| crystal | space group | method | density of states within about 0.4 eV of the Fermi energy [states/eV per atom] |
|---|---|---|---|
| Ir$_6$ZrCaSi$_4$ | P6/mmm | WC | 0.357 |